{"compound": "initially clean Mo(110) with 1.2 S atoms added per nm²", "system": "recoil ejection of Mo from the surface, one trajectory following a 7.748 eV push of Mo directly away from the surface along its normal, 10 Mo-Mo and 1 Mo-S bonds holding it, 1.66 Å beneath the uppermost atom, 0.84 nm² cell at 0 K", "method": "r²SCAN molecular dynamics", "greatest force pulling the Mo back [eV/Å]": 3.05, "rise of the Mo at the greatest force [Å]": 0.74, "angle of its flight from the normal (as the Mo comes clear) [degrees]": 27, "kinetic energy of its lateral motion (as the Mo comes clear) [eV]": 0.06, "kinetic energy of the slab (as the Mo comes clear) [eV]": 0.31, "largest displacement in the slab (as the Mo comes clear) [Å]": 0.48}